monoclinic Al5Co2MnPtAu in Pm
functional: PBEsol
average volume per atom: 13.0 Å³ per atom

tetragonal ZrLiPb2 in P4/nmm
functional: PET-MAD-S 1.6 (machine-learned potential)
average volume per atom: 22.7 Å³ per atom

Mg5ZnO6 in P31m, +3% biaxial strain in the (10-10) plane
functional: rigid-ion Morse (force field)
average volume per atom: 12.3 Å³ per atom

LiAu in P2/m
functional: PBE
average volume per atom: 16.2 Å³ per atom

Pt2GeSi in Pmn21, -1% biaxial strain in the (010) plane
functional: PBE
average volume per atom: 16.0 Å³ per atom

rhombohedral SnSi3 in R3m, +3% uniaxial strain along [0001]
functional: SCAN
average volume per atom: 23.9 Å³ per atom

trigonal NbCrMo4N6 in P3m1
functional: PBE
average volume per atom: 10.0 Å³ per atom

InGaPAs in P3m1
functional: PBEsol
average volume per atom: 24.0 Å³ per atom